Simulation summary

formula & space group & theory & energy of formation [eV/atom] \\
\hline
RuZr₅ & Cmmm, no. 65 & GGA-PBEsol & -0.19 \\